Q: What does RPBE give for silicon substituted for nickel at the (011) twin boundary in MnP-structured NiSi (one antisite atom per 0.66 nm²) (remark: not checked against measurements)?
A: The segregation energy at the most stable site, relative to a substitutional site in bulk NiSi (negative = favorable segregation) is -0.31 eV.

Task: estimate the r²SCAN result for Si substituting for Ni at the coincidence interface of Pnma NiSi(010) with Ta-terminated WC-type TaN(0001) (substituting on the most compressed Ni site, one antisite atom per 1.42 nm², matched at 5:19 surface cells, rotated by 7.4°, TaN strained by 3.5% and -3%) (remark: not checked against measurements; an idealized interface, with no sites tried inside the TaN).
Answer: impurity segregation energy with respect to a substitutional lattice site in bulk NiSi (negative if bound) -1.42 eV